Simulation summary

ScBr3···(CH3)2NNH2 reactant complex on the gas-phase protonolysis pathway to Sc(CH3N(CH3)NH)Br2 + HBr, calculated as a singlet by ωB97X-D3(BJ) => length of the Sc–Br bond that is cleaved in the reaction 2.48 Å, Mayer bond order (MBO) of the Sc–Br bond cleaved during the reaction 0.94, length of the H–N bond that is cleaved in the reaction 1.02 Å, Mayer bond order (MBO) of the H–N bond cleaved during the reaction 0.94, Sc-N internuclear distance for the bond formed in going from reactants to products 2.21 Å, Sc-N Mayer bond order (bond formed by the reaction) 0.68
ligand-transfer intermediate in the gas-phase reaction Sc(CH3)Br2 + Al(CH3)3 → Sc(CH3)2Br + Al(CH3)2Br, singlet state, after bond formation but before bond cleavage by ωB97X-D3(BJ) => length of the Sc–Br bond that is cleaved in the reaction 2.55 Å, Mayer bond order (MBO) of the Sc–Br bond cleaved during the reaction 0.68, length of the Al–C bond that is cleaved in the reaction 2.08 Å, Mayer bond order (MBO) of the Al–C bond cleaved during the reaction 0.66, Sc-C internuclear distance for the bond formed in going from reactants to products 2.27 Å, Sc-C Mayer bond order (bond formed by the reaction) 0.56